{"compound": "Cu2AgSb4", "space_group": "R-3m", "method": "DFT-r2SCAN", "remark": "doubtful", "density of states within about 0.2 eV of the Fermi level [states/eV per atom]": 0.476}
{"compound": "CsEuTe2", "space_group": "P63/mmc", "system": "-1.2% uniaxial strain along [0001]", "method": "DFT-PBEsol", "density of states within about 0.2 eV of the Fermi level [states/eV per atom]": 1.332, "spin polarisation near the Fermi level [%]": 82.21, "largest spin moment on one atom [μB]": 6.351, "energy relative to the unstrained cell [meV/atom]": 0.421, "uniaxial stress, positive in tension [GPa]": -0.294}
{"compound": "Fe3C", "space_group": "R-3c", "method": "MVS", "density of states within about 0.2 eV of the Fermi level [states/eV per atom]": 0.589, "spin polarisation near the Fermi level [%]": -55.90, "largest spin moment on one atom [μB]": 2.498}
{"compound": "MnCo", "space_group": "P3m1", "system": "ε_biax = -1.2% in the (10-10) plane", "method": "DFT-PBEsol", "density of states within about 0.2 eV of the Fermi level [states/eV per atom]": 1.432, "mean Fermi velocity [10⁵ m/s]": 2.388, "spin polarisation near the Fermi level [%]": 0.02, "largest spin moment on one atom [μB]": 1.093, "energy relative to the unstrained cell [meV/atom]": 4.924, "mean in-plane stress, positive in tension [GPa]": -6.473}
{"compound": "AlB2-type HfB2", "space_group": "P6/mmm", "system": "+3% uniaxial strain along [0001]", "method": "DFT-r2SCAN", "density of states within about 0.2 eV of the Fermi level [states/eV per atom]": 0.097, "energy relative to the unstrained cell [meV/atom]": 11.32, "uniaxial stress, positive in tension [GPa]": 12.25}
{"compound": "Pt6FeCr", "space_group": "P4/mmm", "system": "ε_biax = -1.6% in the (110) plane", "method": "v2-sregTM", "density of states within about 0.2 eV of the Fermi level [states/eV per atom]": 1.044, "spin polarisation near the Fermi level [%]": 27.82, "largest spin moment on one atom [μB]": 3.338}
{"compound": "Cu3Au-type Cu3Pd", "system": "ε_[110] = -0.75%, uniaxial", "method": "DFT (LDA)", "remark": "doubtful: the k-mesh, or the interpolation on it, may be too coarse", "density of states within about 0.2 eV of the Fermi level [states/eV per atom]": 0.388, "mean Fermi velocity [10⁵ m/s]": 6.793}
{"compound": "Al3RhHg2", "space_group": "R-3m", "system": "pressurized to 10 GPa", "method": "HSEsol", "density of states within about 0.2 eV of the Fermi level [states/eV per atom]": 0.196}
{"compound": "Ga2Cr5C3", "space_group": "R-3m", "method": "DFT-PBEsol", "density of states within about 0.2 eV of the Fermi level [states/eV per atom]": 0.982, "spin polarisation near the Fermi level [%]": 7.00, "largest spin moment on one atom [μB]": 0.348}
{"compound": "Y4Pt3Ga", "space_group": "Pmm2", "system": "+1% biaxial strain in the (001) plane", "method": "DFT-HSE06", "density of states within about 0.2 eV of the Fermi level [states/eV per atom]": 0.558, "energy relative to the unstrained cell [meV/atom]": 1.989, "mean in-plane stress, positive in tension [GPa]": 1.261}
{"compound": "Zn8Au", "space_group": "I4/mmm", "method": "DFT-PBEsol", "density of states within about 0.2 eV of the Fermi level [states/eV per atom]": 0.318}
{"compound": "InAu6Ge", "space_group": "I4/mmm", "method": "vdW-DF-cx", "density of states within about 0.2 eV of the Fermi level [states/eV per atom]": 0.314}
{"compound": "Si2Ge", "space_group": "P63/mmc", "method": "rMS-RPBEl", "density of states within about 0.2 eV of the Fermi level [states/eV per atom]": 0.456}
{"compound": "Sn2Cu2YBa", "space_group": "P-3m1", "system": "at the lattice parameters of BaYCu2Pb2", "method": "SCAN", "density of states within about 0.2 eV of the Fermi level [states/eV per atom]": 0.422}
{"compound": "W7Hf2", "space_group": "P-3m1", "method": "LDA (VWN)", "density of states within about 0.2 eV of the Fermi level [states/eV per atom]": 0.664}
{"compound": "W2ReS3Se3", "space_group": "Cm", "method": "DFT-PBEsol", "density of states within about 0.2 eV of the Fermi level [states/eV per atom]": 0.491}
{"compound": "InYAl", "space_group": "P-62m", "method": "r2SCAN+rVV10", "density of states within about 0.2 eV of the Fermi level [states/eV per atom]": 0.581}
{"compound": "Ru3Ti5", "space_group": "Im-3m", "method": "DFT-r2SCAN", "density of states within about 0.2 eV of the Fermi level [states/eV per atom]": 0.548, "spin polarisation near the Fermi level [%]": 16.42, "shear modulus (Hill average) [GPa]": 88.12, "Young's modulus (Hill average) [GPa]": 229.0, "elastic constant C11 [GPa]": 338.0, "elastic constant C12 [GPa]": 116.7}
{"compound": "inverse Heusler Fe2CoSi", "space_group": "F-43m", "system": "+3% biaxial strain in the (001) plane", "method": "DFT-r2SCAN", "density of states within about 0.2 eV of the Fermi level [states/eV per atom]": 0.538, "mean Fermi velocity [10⁵ m/s]": 4.139, "spin polarisation near the Fermi level [%]": -17.33, "largest spin moment on one atom [μB]": 2.840, "orbital moment of the most magnetic element [μB]": 0.030, "energy relative to the unstrained cell [meV/atom]": 14.94}
{"compound": "manganese metagermanate (MnGeO3)", "space_group": "R32", "method": "DFT (LDA)", "remark": "not the ground state", "density of states within about 0.2 eV of the Fermi level [states/eV per atom]": 0.124, "spin polarisation near the Fermi level [%]": 91.81, "largest spin moment on one atom [μB]": 4.726, "experimental value": "MnGeO3 (orthorhombic, Pbca): ordered moment 4.27 μB (for Mn, 1.1 K, Mn II site)"}
{"compound": "A15 niobium metal", "method": "DFT-HSE06", "density of states within about 0.2 eV of the Fermi level [states/eV per atom]": 0.740}
{"compound": "PdHfSc2", "space_group": "P4/mmm", "method": "DFT-r2SCAN", "density of states within about 0.2 eV of the Fermi level [states/eV per atom]": 1.113, "mean Fermi velocity [10⁵ m/s]": 2.952, "shear modulus (Hill average) [GPa]": 41.59, "Young's modulus (Hill average) [GPa]": 108.6, "elastic constant C11 [GPa]": 163.9, "elastic constant C12 [GPa]": 59.07}
{"compound": "vanadium aluminium carbide MAX phase", "system": "ε_biax = -0.8% in the (11-20) plane", "method": "DFT-PBEsol", "density of states within about 0.2 eV of the Fermi level [states/eV per atom]": 0.545, "energy relative to the unstrained cell [meV/atom]": 1.981, "mean in-plane stress, positive in tension [GPa]": -3.299}
{"compound": "VMo5Sn2", "space_group": "P-4m2", "method": "DFT (LDA)", "density of states within about 0.2 eV of the Fermi level [states/eV per atom]": 0.592}
{"compound": "LuNi4Ga2Al", "space_group": "R-3m", "method": "SG4", "density of states within about 0.2 eV of the Fermi level [states/eV per atom]": 0.484}
{"compound": "Cd5Se4Te", "space_group": "I4/mmm", "method": "DFT-PBEsol", "density of states within about 0.2 eV of the Fermi level [states/eV per atom]": 0.278}
{"compound": "Cu5NiPt4", "space_group": "P4/mmm", "system": "at the lattice parameters of Pt4AuCu5", "method": "DFT-r2SCAN", "density of states within about 0.2 eV of the Fermi level [states/eV per atom]": 0.894, "spin polarisation near the Fermi level [%]": -29.62, "largest spin moment on one atom [μB]": 0.538}
{"compound": "CoAg2CuSn4", "space_group": "P3m1", "method": "DFT-PBEsol", "density of states within about 0.2 eV of the Fermi level [states/eV per atom]": 0.421}
{"compound": "IrRuO3", "space_group": "Pm-3m", "method": "revTPSS", "remark": "doubtful", "density of states within about 0.2 eV of the Fermi level [states/eV per atom]": 1.152, "spin polarisation near the Fermi level [%]": -39.10, "largest spin moment on one atom [μB]": 1.891}
{"compound": "TiNi5Cu2", "space_group": "I4/mmm", "system": "-1.6% biaxial strain in the (001) plane", "method": "HSE12", "density of states within about 0.2 eV of the Fermi level [states/eV per atom]": 0.235, "energy relative to the unstrained cell [meV/atom]": 3.218, "mean in-plane stress, positive in tension [GPa]": -2.926}
{"compound": "NpFe2Si2", "space_group": "I4/mmm", "system": "+4.5% biaxial strain in the (001) plane, other dimensions held", "method": "DFT-PBEsol", "density of states within about 0.2 eV of the Fermi level [states/eV per atom]": 2.187, "spin polarisation near the Fermi level [%]": 72.52, "largest spin moment on one atom [μB]": 3.299, "energy relative to the unstrained cell [meV/atom]": 65.37, "mean in-plane stress, positive in tension [GPa]": 15.06}
{"compound": "In2MgS3", "space_group": "P-3m1", "system": "at the lattice parameters of MgY2S3", "method": "DFT-PBEsol", "density of states within about 0.2 eV of the Fermi level [states/eV per atom]": 0.367, "shear modulus (Hill average) [GPa]": 31.52, "Young's modulus (Hill average) [GPa]": 83.99, "elastic constant C11 [GPa]": 122.8, "elastic constant C12 [GPa]": 54.16, "elastic constant C13 [GPa]": 69.42}